{"formula": "FrSr₂AtO₆", "sg": "R3", "xc": "r²SCAN", "distance to the convex hull [meV/atom]": 57, "density [g/cm³]": 6.10, "formation enthalpy with spin-orbit coupling [eV/atom]": -1.598}
{"formula": "Pd₅BiSb", "sg": "P4/mmm", "xc": "r²SCAN", "mean atoms-in-molecules (AIM) basin volume for Pd [Å^3]": 17.8, "mean atoms-in-molecules (AIM) basin volume for Bi [Å^3]": 19.7, "mean atoms-in-molecules (AIM) basin volume for Sb [Å^3]": 17.9}
{"formula": "Ca₂Au", "sg": "Pnma", "xc": "r²SCAN", "Au 5d PDOS per atom integrated over occupied states": 9.8, "EF-referenced center of mass of the occupied Au 5d partial DOS [eV]": -4.78}
{"formula": "TcSe₃O₄", "sg": "Pm", "xc": "r²SCAN+rVV10", "CBM effective mass [mₑ]": 0.66}
{"formula": "RbFePaO₅", "sg": "C2/c", "xc": "r²SCAN+U", "CBM effective mass [mₑ]": 1.00}
{"formula": "Nb2IrSi2", "sg": "C2/m", "xc": "r²SCAN", "dNN(Ir–Si) [Å]": 2.33, "dNN(Nb–Si) [Å]": 2.63}
{"formula": "ordered Hf₀.₅Ti₁.₅Rh₃", "sg": "P2₁/m", "xc": "r²SCAN", "mean atoms-in-molecules (AIM) basin volume for Hf [Å^3]": 12.9, "mean atoms-in-molecules (AIM) basin volume for Ti [Å^3]": 9.1, "mean atoms-in-molecules (AIM) basin volume for Rh [Å^3]": 18.2}
{"formula": "Sr5InGa5", "sg": "P-6m2", "xc": "r²SCAN", "real part of the dielectric function at 633 nm": -2.0, "imaginary part of the dielectric function at 633 nm": 17}
{"formula": "Na₂HgS₂", "sg": "Pbca", "xc": "r²SCAN", "formation energy [eV/atom]": -0.93}
{"formula": "CuTeSe₄", "sg": "P2/c", "xc": "r²SCAN+rVV10", "400–700 nm absorption cross section per volume of a sphere in water in the small-particle limit [μm²/μm³]": 17, "700–1350 nm absorption cross section per volume of a sphere in water in the small-particle limit [μm²/μm³]": 6.6}
{"formula": "K₃AgAu₂Cl₉", "sg": "P3̄m1", "xc": "r²SCAN+rVV10", "ε2^inter(3 eV)": 0.46, "ε2^inter(5 eV)": 2.3}
{"formula": "RbNaMgTe₂", "sg": "I4̄m2", "xc": "r²SCAN+rVV10", "calculated lowest direct energy gap with spin–orbit effects [eV]": 2.34}
{"formula": "ordered HfRhSb₀.₅As₀.₅", "sg": "Pm", "xc": "r²SCAN", "Hf 5d PDOS per atom integrated over occupied states": 2.9, "band center ε_5d − E_VBM of occupied Hf states [eV]": -2.57, "Rh 4d PDOS per atom integrated over occupied states": 8.4, "band center ε_4d − E_VBM of occupied Rh states [eV]": -3.03, "Sb 5s PDOS per atom integrated over occupied states": 1.5, "band center ε_5s − E_VBM of occupied Sb states [eV]": -10.32}
{"formula": "Li3Gd(BO3)2", "sg": "P21/c", "xc": "r²SCAN", "EFG Vzz (Gd) [×10²¹ V/m²]": -12.6, "ηQ(Gd)": 0.65, "size of the Gd NMR quadrupolar coupling CQ [MHz]": 386, "highest nuclear quadrupole resonance frequency of gadolinium [MHz]": 206}
{"formula": "NiFe₂Cl₈", "sg": "C2/m", "xc": "HSE", "calculated energy gap [eV]": 3.31}
{"formula": "bismuth oxide", "sg": "Fdd2", "xc": "r²SCAN", "density-of-states mass of conduction electrons [mₑ]": 2.6, "conduction band effective density of states Nc at room temperature [cm⁻³]": 1.1e+20, "energy distance from the lowest conduction band to the next [eV]": 0.09, "hole mass [mₑ]": 1.1, "mh* (DOS) [mₑ]": 1.3, "hole effective density of states (Nv) at room temperature [cm⁻³]": 3.6e+19}